DFT results

## 3C-silicon carbide (F-43m), Pd substituting for C (Pd_C), charge +2
DFT-HSE06 results
remark: from a small supercell, whose images affect the defect strongly
separation between the palladium atom and each of its 4 nearest silicon atoms: 2.22 Å
radial force constant kr between Pd and each of its 4 nearest Si neighbours: 13.7 eV/Å²